First-principles data

[DD-PBE0 on HSE06 geometries] diamond cubic Si, Pt-As pair (Pt(Si)–As(Si)), charge -1, spin 1, about C3v symmetry, nucleus: Si with 4 Si at 2.35 to 2.36 Å, 5.99 Å from the atom with the most spin, mean of 3 alike (remark: the ground state is unsure; sensitive to the k-mesh; rough, as it's sensitive to the k-mesh; the isotropic part lacks core polarization): isotropic hyperfine interaction with the ²⁹Si nucleus = -5.25 MHz, ²⁹Si anisotropic HFCC A_aniso (A∥ = A_iso + 2A_aniso) = -0.91 MHz
[HSE06 hybrid DFT] zinc-blende SiC, Cl on the C site (Cl(C)), 3C polytype, charge +2, spin 1/2, about Td symmetry, nucleus: Si with 4 C at 1.87 to 1.90 Å, 3.13 Å from the atom with the most spin, mean of 12 alike (remark: the cell is far too small for this state; the isotropic part lacks core polarization): isotropic hyperfine interaction with the ²⁹Si nucleus = -1.19 MHz, ²⁹Si anisotropic HFCC A_aniso (A∥ = A_iso + 2A_aniso) = -0.73 MHz
[r2SCAN on HSE06 geometries] β-Si3N4, O-Mg pair (O(N)–Mg(Si)), charge +1, spin 1, on the N site with 3 Si at a mean 1.74 Å, about C1 symmetry, nucleus: Si with 4 N at 1.72 to 1.74 Å, 4.11 Å from the atom with the most spin, mean of 2 alike (remark: the isotropic part lacks core polarization): isotropic hyperfine interaction with the ²⁹Si nucleus = 12.2 MHz, ²⁹Si anisotropic HFCC A_aniso (A∥ = A_iso + 2A_aniso) = 0.13 MHz
[r2SCAN on HSE06 geometries] alpha-quartz SiO2 (P3221), Sc on Si's site, charge 0, spin 1/2, about C1 symmetry, nucleus: Si with 4 O at 1.59 to 1.63 Å, 4.18 Å from the atom with the most spin (remark: HSE06, which gave the structure, may spread the hole too far; the isotropic part lacks core polarization): isotropic hyperfine interaction with the ²⁹Si nucleus = 7.23 MHz, ²⁹Si anisotropic HFCC A_aniso (A∥ = A_iso + 2A_aniso) = -0.50 MHz